First-principles data

According to BEEF-vdW, W2IrRh (Cmmm) (remark: doubtful: it includes the strain energy of another functional's geometry) has an E_form of -0.20 eV/atom.
According to PBEsol, ScCu2NiB (P4/mmm) has an E_form of -0.19 eV/atom.
At the AM05 level, RbKH2 (R3m) (remark: doubtful: it includes the strain energy of another functional's geometry) shows an E_form of -0.12 eV/atom.
At the PBEsol level, ZrIrZnIn (F-43m, no. 216) shows an E_form of -0.45 eV/atom.